DFT results

Q: What does r2SCAN+rVV10 give for the Fm-3m NaCl(100)/Fm-3m Li2S(110) interface?
A: The work of interfacial separation is 0.527 J m⁻², the minimum atom–atom distance between film and substrate is 2.62 Å and the interface dipole Δ is -1.35 eV.